Calculated properties

LiAlB14 in Imma by r2SCAN meta-GGA => electron effective mass m* 0.43 mₑ
Ra3MgTaNbO9 in P3m1 by r2SCAN meta-GGA => electron eff. mass (ab plane) 1.1 mₑ, electron effective mass along the c axis 1.8 mₑ